Simulation summary

1. Ga(OH)2F in #5: r2SCAN, averaged at 300 K, over all directions average hole effective mass 5.65 m_e